First-principles data

Q: What does DFT-r2SCAN give for K2Li4UO6 in P-3m1?
A: The shortest U–O distance is 2.07 Å, the shortest Li–O distance is 2.10 Å and the shortest K–O distance is 2.56 Å.

Q: What does DFT-r2SCAN give for Sc6Ge2SbS3 in C2/m?
A: The shortest Sc–S distance is 2.63 Å, the shortest Sc–Ge distance is 2.69 Å and the shortest Sc–Sb distance is 2.82 Å.

Q: What does r2SCAN+U give for BaCaMn2O5 in P4/mmm?
A: The shortest Mn–O distance is 1.93 Å, the shortest Ca–O distance is 2.45 Å and the shortest Ba–O distance is 2.71 Å.

Q: What does DFT-r2SCAN give for YVB4 in P6/mmm?
A: The shortest B–B bond length is 1.78 Å, the shortest V–B distance is 2.33 Å and the shortest Y–B distance is 2.68 Å.

Q: What does r2SCAN+rVV10 give for FrAuBr3 in I4/mmm?
A: The shortest Au–Br distance is 2.44 Å and the shortest Fr–Br distance is 3.88 Å.

Task: estimate the r2SCAN+U result for AlCrTiO6 in P42nm.
Answer: shortest Cr–O distance 1.83 Å, shortest Al–O distance 1.88 Å and shortest Ti–O distance 1.88 Å

Q: What does DFT-r2SCAN give for NiIrCu2 in C2/m?
A: The shortest Cu–Cu bond length is 2.52 Å, the shortest Ni–Cu distance is 2.55 Å and the shortest Ni–Ir distance is 2.56 Å.

Q: What does DFT-r2SCAN give for TlSO3F in Pnma?
A: The shortest S–O distance is 1.44 Å, the shortest S–F distance is 1.61 Å and the shortest Tl–O distance is 2.93 Å.

Task: estimate the r2SCAN+rVV10 result for Pa2SeBr8 in C2/m.
Answer: shortest Pa–Br distance 2.63 Å and shortest Pa–Se distance 2.72 Å

Q: What does DFT-r2SCAN give for ScCo4Ru in F-43m?
A: The shortest Co–Co bond length is 2.38 Å, the shortest Co–Ru distance is 2.80 Å and the shortest Sc–Co distance is 2.80 Å.

Task: estimate the DFT-r2SCAN result for RuPd3Al4 in P4/mmm.
Answer: shortest Ru–Al distance 2.55 Å and shortest Pd–Al distance 2.64 Å

Q: What does DFT-r2SCAN give for Y2Co3Ga9 in Cmcm?
A: The shortest Co–Ga distance is 2.48 Å and the shortest Y–Ga distance is 2.95 Å.

Q: What does r2SCAN+U give for CsCuFeF6 in P-1?
A: The shortest Cu–F distance is 1.89 Å, the shortest Fe–F distance is 1.91 Å and the shortest Cs–F distance is 3.06 Å.

Task: estimate the DFT-r2SCAN result for Ca3Hg2 in P4/mbm.
Answer: shortest Ca–Hg distance 3.22 Å

Q: What does r2SCAN+rVV10 give for C10H24N2NiO6 in C2?
A: The shortest H–O distance is 0.98 Å, the shortest N–H distance is 1.02 Å, the shortest H–C distance is 1.09 Å, the shortest C–O distance is 1.25 Å and the shortest Ni–O distance is 2.05 Å.

Task: estimate the r2SCAN+rVV10 result for FrTl3Br4 in Cmmm.
Answer: shortest Tl–Br distance 3.26 Å and shortest Fr–Br distance 3.53 Å

Q: What does DFT-r2SCAN give for Sc2V4Co3C3 in C2/c?
A: The shortest V–C distance is 1.98 Å, the shortest Sc–C distance is 2.30 Å and the shortest V–Co distance is 2.53 Å.

Task: estimate the DFT-r2SCAN result for MgRhZn2 in P4/mmm.
Answer: shortest Mg–Rh distance 2.71 Å and shortest Zn–Zn bond length 2.71 Å

Q: What does DFT-r2SCAN give for CsNiHfS3 in Cmcm?
A: The shortest Ni–S distance is 2.26 Å, the shortest Hf–S distance is 2.57 Å and the shortest Cs–S distance is 3.48 Å.

Q: What does DFT-r2SCAN give for Ta2Ge in I4/mcm?
A: The shortest Ge–Ge bond length is 2.62 Å and the shortest Ta–Ge distance is 2.67 Å.

Task: estimate the DFT-r2SCAN result for MnNiPdAu in I-4m2.
Answer: shortest Mn–Au distance 2.71 Å, shortest Mn–Pd distance 2.71 Å and shortest Ni–Pd distance 2.71 Å

Q: What does DFT-r2SCAN give for Y5Rh5Ga in Cmcm?
A: The shortest Rh–Ga distance is 2.49 Å, the shortest Rh–Rh bond length is 2.68 Å and the shortest Y–Rh distance is 2.81 Å.

Task: estimate the DFT-r2SCAN result for Pt2Cu3Zn in Cmmm.
Answer: shortest Pt–Cu distance 2.59 Å, shortest Pt–Zn distance 2.60 Å and shortest Cu–Cu bond length 2.63 Å

Q: What does r2SCAN+rVV10 give for Rb2Ga2Sb2Se in C2/m?
A: The shortest Ga–Se distance is 2.46 Å, the shortest Ga–Sb distance is 2.69 Å and the shortest Rb–Se distance is 3.32 Å.